Computed values

| formula | symmetry | theory | shear modulus (VRH average) [GPa] | E_VRH [GPa] | C11 [GPa] | C12 [GPa] | C13 [GPa] | C33 [GPa] |
|---|---|---|---|---|---|---|---|---|
| Hf4AlAsN2 | P-6m2 | PET-MAD-S 1.6 (machine-learned potential) | 114.7 | 276.1 | 277.9 | 62.48 | 107.7 | 290.6 |